Computed values

| Compound | Case | Method | Remark | ΔEB(Hf 4f7/2) relative to the substrate line [eV] | Initial-state part of BE(Hf 4f7/2) − BE(substrate Hf 4f7/2) [eV] | ΔBE_final(Hf 4f7/2) vs. substrate peak [eV] |
|---|---|---|---|---|---|---|
| bare, unpassivated (001) surface of the monoclinic polymorph of HfO2 | surface Hf atom (bonded to 4 O, and to 2 F of the adsorbate; 0.8 Å below the adsorbate-free surface's top heavy atom) beside reacted WF6 (split into F5OW (with O from the slab, on Hf) and F (on Hf)), coverage 0.95 per nm² | r2SCAN ΔSCF on r2SCAN+rVV10 geometries | its lab check passed, but had no case like this; the surface is metastable, as it has a lower form; other products may be lower; less sure for a transition metal in a compound | 0.26 | -0.03 | 0.29 |